1. monoclinic CoNi7Si2Ge2 in Pm, #6, Al_Si (next to 10 Ni), substituted fraction x = 1/4: r2SCAN+rVV10 energy of substitution 0.07 eV
2. MgHg4STe4 in I-4m2: SG4 (remark: doubtful: it includes the strain energy of another functional's geometry) heat of formation -0.22 eV per atom
3. Li2SrO2 in P-3m1: rigid-ion Morse (force field) C44 53.24 GPa, polycrystalline Poisson's ratio ν (Hill average) 0.281, longitudinal wave velocity of the polycrystalline aggregate 6.234 km/s, transverse acoustic velocity v_T in polycrystalline form 3.442 km/s, Θ_D (elastic) 502.5 K
4. tetragonal SrLaRh2N2 in P-4m2, #115, neutral N_i, simulation box of 24 atoms: HISS mean density of states in a window of roughly ±0.4 eV centred on E_F 0.310 states/eV per atom
5. rhombohedral MgZn6Se5Te2 in R3m, #160, neutral V_Zn (site 2 of 6), simulation box of 42 atoms: r2SCAN (remark: doubtful) net spin magnetic moment per cell 0.222 Bohr magnetons, maximum local spin moment 0.042 Bohr magnetons
6. monoclinic Fe7Pt3Ni2 in P2/m, #10: v2-sregTM mean density of states in a window of roughly ±0.4 eV centred on E_F 0.773 states/eV per atom, spin polarization near E_F -46.78 %, maximum local spin moment 2.792 Bohr magnetons
7. Nb2Rh2InSb in I-42d, neutral Rh-on-Sb antisite, 24-atom cell, from the pure elements: PBEsol defect formation energy 3.86 eV
8. monoclinic K2PbZrSe4 in P2/m, #10, Sr_K (site 1 of 2), substituted fraction x = 1/8: HSE06 computed electronic gap between occupied and empty levels 0.000 eV
9. orthorhombic AlVO4 (aluminium vanadate) in Cmcm, #63: WC (remark: doubtful: it includes the strain energy of another functional's geometry) heat of formation -2.70 eV per atom
10. monoclinic Ta10W in C2/m, #12: PBEsol mean density of states in a window of roughly ±0.4 eV centred on E_F 1.215 states/eV per atom, G_VRH 71.64 GPa, Hill Young's modulus E_H 193.5 GPa, polycrystalline Poisson's ratio ν (Hill average) 0.351, longitudinal wave velocity of the polycrystalline aggregate 4.250 km/s, transverse acoustic velocity v_T in polycrystalline form 2.038 km/s
11. monoclinic MgLa2ZrO6 in P21/c, #14, (010) surface plane, 11.5-Å-thick slab: MACE-MPA-0 (machine-learned potential) surface formation energy 1.02 J/m²
12. tetragonal Nb2VAu2 in I4/mmm, #139, Mn_V, substituted fraction x = 1/5: LDA mean density of states in a window of roughly ±0.4 eV centred on E_F 0.747 states/eV per atom